Compound & Symmetry & Functional & States at the Fermi level [per eV per atom] \\
\hline
Ti$_{7}$As$_{4}$ & C2/m & r²SCAN & 0.64 \\
EuRuGe & P4/nmm & r²SCAN & 0.62 \\
CaZnGe & P63/mmc & r²SCAN & 0.095 \\
Ti$_{4}$Sb$_{2}$P & Pbam & r²SCAN & 0.80 \\
YbMn$_{2}$ & Ama2 & r²SCAN & 1.07 \\
SrCoN & P42/mmc & r²SCAN & 0.057 \\
Np$_{2}$C$_{3}$ & I$\bar{4}$3d & r²SCAN & 0.42 \\
PtRhTe3 & R-3m & r2SCAN+rVV10 & 0.51 \\
Remeika phase La$_{3}$Ir$_{4}$Sn$_{13}$ & - & r²SCAN & 0.35 \\
ZrAu$_{2}$Zn$_{2}$ & Cmcm & r²SCAN & 0.30 \\
La12AlSi5 & Immm & r²SCAN & 0.78 \\
TiPd$_{3}$In & C2/c & r²SCAN & 0.54 \\
Mg14ZnGa & P-6m2 & r²SCAN & 0.36 \\
Ca$_{4}$GeP & P4/mmm & r²SCAN & 0.41 \\
Mg$_{4}$Cu$_{3}$Ag & P4/mmm & r²SCAN & 0.29 \\
LuAuAl & P-62m & r²SCAN & 0.48 \\
MgZrCuAg & F$\bar{4}$3m & r²SCAN & 0.41 \\
Y5Ru2Ga & I4/mcm & r²SCAN & 0.69 \\
CuAg$_{12}$In$_{3}$ & P4/mmm & r²SCAN & 0.26 \\
Sc$_{3}$MgRu$_{4}$ & R$\bar{3}$m & r²SCAN & 0.86 \\
Sr$_{2}$Pt$_{4}$In$_{3}$Ga & P$\bar{4}$m2 & r²SCAN & 0.44 \\
La$_{3}$Ni$_{2}$Ag$_{4}$ & C2/m & r²SCAN & 0.64 \\
Ca2Rh5Ga2Sn & P4/mbm & r²SCAN & 0.31 \\
ZrTi$_{6}$Sb$_{6}$ & P6/mmm & r²SCAN & 0.40 \\